Simulation summary

[DFT (LDA)] In4As3P in P-43m: calculated energy gap = 0.00 eV
[revPBE] (11-20)-oriented Hf2P2S surface in P-3m1, trigonal, 7.5 Å thick film: calculated energy gap = 0.00 eV